Computed values

crystal, symmetry, case, functional, remark, surface energy [J/m²]
FeAgO2(001), "C2/c, #15", 7.4 Å film, DFT (PBEsol), -, 0.56
BiSnCs(10-10), "P6_3mc, #186", 7.9 Å film, N12, doubtful: it includes the strain energy of another functional's geometry, 0.30
tetragonal CsO2(001), -, 14.3 Å film, DFT (PBEsol), -, 0.12
Pd3Ti2(110), "Cmcm, #63", 13.3 Å film, DFT (PBEsol), -, 1.96
Ag5Pd6Mg(010), "Cmmm, #65", 18.0 Å film, MS0, doubtful: it includes the strain energy of another functional's geometry, 1.31
Y2Zn6Ge3, P-62m, "(10-10) surface, 12.9 Å film", SG4, doubtful: it includes the strain energy of another functional's geometry, 1.21
Cd5Se4Te, I-4, "(100) surface, 14.6 Å film", r2SCAN meta-GGA, -, 0.63
Sn2V4Nb3(11-20), "P-3m1, #164", 6.7 Å film, r²SCAN+SOC, doubtful: it includes the strain energy of another functional's geometry, 2.06
SnAg4(110), "I4/m, #87", 13.8 Å film, HSE06 hybrid DFT, doubtful: it includes the strain energy of another functional's geometry, 0.86
AuPtCa4(101), "P4/mmm, #123", 16.2 Å film, HSE06 hybrid DFT, doubtful: it includes the strain energy of another functional's geometry, 0.44
CaSrGe(10-10), "P-62m, #189", 20.8 Å film, PET-MAD-S 1.6 (machine-learned potential), -, 0.74
ZnLi2GeO4(110), "Pmn2_1, #31", 8.2 Å film, DFT (PBEsol), -, 0.74
IrPTe(010), "Pmn2_1, #31", 4.9 Å film, DFT-LDA, doubtful: it includes the strain energy of another functional's geometry, 1.64
FeMnSi(10-10), "P-62m, #189", 16.4 Å film, HSEsol, doubtful: it includes the strain energy of another functional's geometry, 2.21
MoYRa2O6(110), "Fm-3m, #225", 6.0 Å film, PET-MAD-S 1.6 (machine-learned potential), -, 1.22
LuCu2Si2, I4/mmm, "(100) surface, 3.9 Å film", SevenNet-l3i5 (machine-learned potential), -, 1.51
Pd4Pt5(010), "Immm, #71", 8.3 Å film, r2SCAN meta-GGA, -, 2.11
CoSc5(100), "C2/m, #12", 15.2 Å film, HSE06 hybrid DFT, doubtful: it includes the strain energy of another functional's geometry, 1.17
VNbTi2O8(010), "Imm2, #44", 9.8 Å film, HSE06 hybrid DFT, doubtful: it includes the strain energy of another functional's geometry, 0.68
Au6MgBa2Si(11-20), "R-3m, #166", 10.1 Å film, r2SCAN meta-GGA, -, 0.66
AlCd2AgO4(100), "I-42m, #121", 12.6 Å film, r²SCAN+rVV10, -, 1.49
AuURbTe3(110), "Cmcm, #63", 12.5 Å film, DFT (PBEsol), -, 0.44
SnFe3Hf2(10-10), "P6_3/mmc, #194", 13.1 Å film, MS-B86bl, doubtful: it includes the strain energy of another functional's geometry, 2.41
NiLa2(110), "C2/m, #12", 7.0 Å film, HSE06 hybrid DFT, doubtful: it includes the strain energy of another functional's geometry, 0.75